We ran r²SCAN on CaNiRhAs₂ (space group I4̄m2, #119) and found that its magnitude of e²qQ/h at the As site is 94.5 MHz and its highest-frequency As NQR line is 47.3 MHz.